1. Ti₂GeC MAX phase: DFT-r2SCAN shear modulus 114 GPa, Young modulus 279 GPa